Computed values

1. orthorhombic Nb2TaW2 [Cmcm], strontium dissolved at low concentration: DFT-r2SCAN enthalpy of solution of Sr 4.93 eV, Sr solution enthalpy at saturation 4.93 eV, ΔV_rel(Sr) 10.5 Å³
2. orthorhombic MgO6W2 [Pmn21]: r2SCAN+U+rVV10 magnetic moment per atom 0.00 μB/atom
3. orthorhombic ScTi63 [Fmm2]: DFT-r2SCAN bulk elastic modulus 116 GPa
4. triclinic C7PS8Y16 [P-1]: DFT-HSE06 V/N 19.3 Å³/atom